How well do first-principles methods describe NaNiO6I (P312)?

### Lattice constant c
| source | value | notes |
|---|---|---|
| DFT-HSE06 | 5.28 Å | calculated |
| DFT-r2SCAN | 5.189 Å | calculated |
| experiment | 5.148 Å | trigonal, powder diffraction |

### Lattice constant a
| source | value | notes |
|---|---|---|
| DFT-r2SCAN | 4.935 Å | calculated |
| DFT-HSE06 | 4.914 Å | calculated |
| experiment | 4.962 Å | trigonal, powder diffraction |